DFT results

Compound & Space group & System & Method & Remark & Result & lab value \\
\hline
orthorhombic Al2STe2 & Imm2 & - & PET-OMAD-S (machine-learned potential) & - & lowest optical phonon at the zone centre (negative if imaginary) 72.73 cm⁻¹; mean lattice thermal conductivity at 300 K 4.640 W/(m K); mean lattice thermal conductivity at 300 K with a single isotope of each element 4.749 W/(m K) & - \\
rock-salt titanium carbide & Fm-3m & +0.75% uniaxial strain along [001] & PET-MAD-S 1.6 (machine-learned potential) & - & lowest optical phonon at the zone centre (negative if imaginary) 447.3 cm⁻¹ & - \\
Hf2CrIn & P4/mmm & +1.6% uniaxial strain along [100] & r2SCAN meta-GGA & without LO-TO splitting & top optical phonon 217 cm-1 & - \\
trigonal CaMg2N2O8 & P-3 & - & DD-RSH-CAM & - & calculated band gap 9.69 eV & - \\
rhombohedral Ga5N4Sb & R3m & - & PET-MAD-S 1.6 (machine-learned potential) & - & volume 14.5 Å³/atom & - \\
cubic Ta6PdSb & Pm-3 & - & MACE-MPA-0 (machine-learned potential) & - & volume 17.7 Å³/atom & - \\
rhombohedral ScTaN2 & R3m & - & sX-LDA & doubtful & calculated smallest direct gap 0.513 eV & - \\
tetragonal NiInSn & I4/mmm & - & MACE-MPA-0 (machine-learned potential) & - & lowest optical phonon at the zone centre (negative if imaginary) 55.79 cm⁻¹ & - \\
monoclinic BeCdSn2SbAs3 & Cm & -2.4% biaxial strain in the (001) plane & r2SCAN meta-GGA & - & energy relative to the unstrained cell 8.709 meV/atom; mean in-plane stress, positive in tension -2.257 GPa & - \\
orthorhombic Sc2Cd & Cmcm & - & DFT (PBEsol) & - & bulk modulus 66 GPa & - \\
rhombohedral KLi2P & R-3m & - & PET-OMat-S (machine-learned potential) & - & elastic constant C44 4.83 GPa; Poisson's ratio (Hill average) 0.229; longitudinal speed of sound in a polycrystal 5.123 km/s; transverse speed of sound in a polycrystal 3.038 km/s; elastic Debye temperature 354.8 K & - \\
orthorhombic Y2PtAu & Amm2 & - & r2SCAN+SOC & - & volume 22.8 Å³/atom & - \\
hexagonal KGeP & P63mc & - & DFT (PBEsol) & without LO-TO splitting & top optical phonon 359 cm-1 & - \\
orthorhombic TiAl (titanium aluminide) & Pnma & - & r2SCAN meta-GGA & - & energy of formation -0.43 eV/atom & TiAl (P4/mmm): formation enthalpy -75 kJ/mol (298 K) \\
tetragonal Rb2NaIrCl6 & I4/m & - & HSE06 hybrid DFT & - & calculated smallest direct gap 3.208 eV; shear modulus (Hill average) 7.58 GPa; Young's modulus (Hill average) 20.43 GPa; elastic constant C11 36.12 GPa; elastic constant C12 15.86 GPa; elastic constant C13 16.19 GPa & - \\
tetragonal Li2CdSnSe4 & I-42m & - & DFT-LDA & - & energy of formation -0.76 eV/atom & - \\